compound	system	functional	remark	result
α-cristobalite SiO2(101) surface with 4.9 single silanol groups/nm²	reaction O-Zr(C5H5)(NMe2)(OH)* + H2O → O-Zr(C5H5)(OH)2* + HNMe2 (co-reactant's ligand exchange; following O-H* + ZrCp(NMe2)3 → O-Zr(C5H5)(NMe2)2* + HNMe2 and then O-Zr(C5H5)(NMe2)2* + H2O → O-Zr(C5H5)(NMe2)(OH)* + HNMe2; the grafted Zr is bonded to one O of the surface), periodic cell with a 1.63 nm² cross section	transition-state theory on HSE06-D3(BJ)//r²SCAN+rVV10 with a ωB97M-V cluster correction	r2SCAN+rVV10 missed its lab check on barriers	log10 of the reaction rate per free site (s⁻¹) from the gas phase at 1 Torr and 400 °C 4.8; base-10 log of the elementary-step rate constant, in s⁻¹, from the adsorbed initial state at 100 °C 9.0; base-10 log of the elementary-step rate constant, in s⁻¹, from the adsorbed initial state at 200 °C 10.1; base-10 log of the elementary-step rate constant, in s⁻¹, from the adsorbed initial state at 300 °C 10.8; base-10 log of the elementary-step rate constant, in s⁻¹, from the adsorbed initial state at 400 °C 11.3
amorphous InGaZnO4 surface with an OH density of 6.9 nm⁻²	reaction O-Hf(C5H5)(NMe2)2* + H2O → O-Hf(C5H5)(NMe2)(OH)* + HNMe2 (co-reactant's ligand exchange; following O-H* + HfCp(NMe2)3 → O-Hf(C5H5)(NMe2)2* + HNMe2; the grafted Hf is bonded to two O of the surface), 1.16 nm² slab cell	transition-state theory on r²SCAN+rVV10	this method missed its lab check on barriers; a higher saddle may lie on the way; a lower path may exist; one patch of a glass that a learned potential made; the products lie above the transition state; the saddle may be that of another motion	log10 of the reaction rate per free site in s⁻¹ from the gas at 1 Torr and 200 °C 5.1; log10 of the reaction rate per free site in s⁻¹ from the gas at 1 Torr and 300 °C 4.8; log10 of the reaction rate per free site in s⁻¹ from the gas at 1 Torr and 400 °C 4.6; log10[k(100 °C)/s⁻¹], starting from the adsorbed state 4.2; log10[k(200 °C)/s⁻¹], starting from the adsorbed state 6.3; log10[k(300 °C)/s⁻¹], starting from the adsorbed state 7.6